Computed values

Formula  Symmetry  Theory  E_f [eV per atom]
CaAg2As2  I4/mmm, tetragonal  GGA-PBEsol  -0.41